[r²SCAN] Ni4GeSi3 in Pm: mean density of states in a window of roughly ±0.4 eV centred on E_F = 0.261 states/eV per atom
[HSE06@PBE] MgZnO2, slab cut parallel to the (010) plane, ~11 Å slab cut parallel to {10-10} of the hexagonal parent structure, with Sn occupying the outermost Mg sites: electron affinity (EA) = 3.15 eV
[GGA-PBE] PtNi4Al5 (110) in P4/mmm, 8.2 Å thick: mean density of states in a window of roughly ±0.2 eV centred on E_F = 0.465 states/eV per atom
[GGA-PBE] CoNiGe4 in R-3m, neutral Ge on the Co site (Ge_{Co}), 24 atoms per supercell: mean density of states in a window of roughly ±0.4 eV centred on E_F = 0.379 states/eV per atom